Calculated properties

Q: What does vdW-DF2 give for a (110)-oriented NbV4W5 surface (P4/mmm) (8.7 Å slab)?
A: The E_vac − E_F is 4.95 eV.

Q: What does HSE06 give for a film with its surfaces parallel to the (10-10) planes of CsMo3Te3 (~9 Å thick) (remark: doubtful: the k-mesh, or the interpolation on it, may be too coarse)?
A: The E_vac − E_F is 2.93 eV.

Task: estimate the PBEsol result for a (010)-oriented Na2US3 surface (C2/m) (17.8 Å slab).
Answer: E_vac − E_F 3.48 eV

Task: estimate the r2SCAN+SOC result for the (001) surface of AuAg4 (I4/mmm) (10.3 Å film) (remark: doubtful).
Answer: E_vac − E_F 4.11 eV